Computed values

SnO2:Sb (P42/mnm, 3.12% of Sn sites, [Sb] = 8.6×10²⁰ cm⁻³) (periodically repeated neutral dopants, lattice constants fixed at the undoped r2SCAN values, no SOC) was studied in r2SCAN meta-GGA (remark: the same calculation in HSE06 missed its lab check), where its ε_F − ε_v equals 2.781 eV, its upward shift of the absorption onset energy equals 1.158 eV, its optical effective mass of the conduction electrons equals 0.378 mₑ and its Drude plasma frequency equals 1.77 eV.

Within r2SCAN meta-GGA, In2O3 (cubic, Ia-3) with 6.25% Mo occupancy of the In sublattice (1.9×10²¹ cm⁻³) (periodic supercell, dopant charge state q = 0, site next to 6 O, undoped r2SCAN cell parameters, site point group -3, SOC not included) (remark: the same calculation in HSE06 missed its lab check; another form is close in energy, and other methods may prefer it; dopant states pin the Fermi level, so the carrier count is an estimate) is found to have an ε_F − ε_v of 2.375 eV and an upward shift of the absorption onset energy of 0.715 eV.